r2SCAN+rVV10 gives C12H17ClN2OS (P-1) a hole effective mass at 3 degrees from the direction perpendicular to the bc plane of 44 m0.
r2SCAN meta-GGA gives double perovskite Sr<sub>2</sub>ZnMoO<sub>6</sub> (I4/m) a basal-plane hole effective mass of 0.91 m0 and a c-axis hole effective mass of 1.6 m0.
r2SCAN+U gives KCr3O8 (C2/m) a hole effective mass along [010] of 8.1 m0 and an effective hole mass along a direction 2° from the a axis of 12 m0.
r2SCAN+rVV10 gives C<sub>9</sub>H<sub>12</sub>O<sub>4</sub> (P1) an effective hole mass along a direction 7° from the a axis of 6.7 m0 and a m<sub>h</sub>* (16° from b*) of 23 m0.